## beta-SeO₂, Fe_Se (site 1 of 2), 12.5% Fe
r2SCAN+rVV10 results
average of the 3 shortest interatomic distances from the doping site: 1.899 Å
lattice volume change on a per-atom basis: -1.152 %

## 1T-NbS₂, C_S, 2.78% C
r2SCAN+rVV10 results
average of the 3 shortest interatomic distances from the doping site: 2.025 Å

## Cu₃V₂O₈ [P2₁/c], P_O (site 2 of 4), 1 in 16
r2SCAN results
remark: not the ground state
average of the 3 shortest interatomic distances from the doping site: 1.797 Å
lattice volume change on a per-atom basis: 4.051 %

## Nb3WSeTe7 [Cm], As substituting for Se, 1 in 4
rVV10 results
average of the 3 shortest interatomic distances from the doping site: 2.613 Å

## rutile VO2 [P42/mnm], Se substituting for O, 1 in 16
r2SCAN results
average of the 3 shortest interatomic distances from the doping site: 2.448 Å

## Li2O [Pnma], Fe substituting for Li (3-fold site), 1 in 16
r2SCAN results
remark: doubtful: a label or description may not fit the structure that was computed
average of the 3 shortest interatomic distances from the doping site: 2.199 Å

## α-As2Te3 [C2/m], Mo substituting for Te (site 1 of 3), 1 in 18
rev-vdW-DF2 results
average of the 3 shortest interatomic distances from the doping site: 2.528 Å
lattice volume change on a per-atom basis: -4.309 %

## Y₄Ge₇ [P2₁], Sn_Ge (site 2 of 7), 1 in 28
r2SCAN results
remark: doubtful: the cells may differ in a second way, such as a distortion that only some of them made, so their differences needn't come from the stated change
average of the 3 shortest interatomic distances from the doping site: 2.826 Å
lattice volume change on a per-atom basis: 1.003 %

## In3AlSe6 [Cm], Bi substituting for Se (site 2 of 6), 1 in 18
r2SCAN+D3(BJ) results
average of the 3 shortest interatomic distances from the doping site: 2.965 Å
lattice volume change on a per-atom basis: 0.247 %